Simulation summary

| Compound | Space group | Method | Volume per atom [Å³ per atom] |
|---|---|---|---|
| TmCuTeS | P21/c | r2SCAN | 21.2 |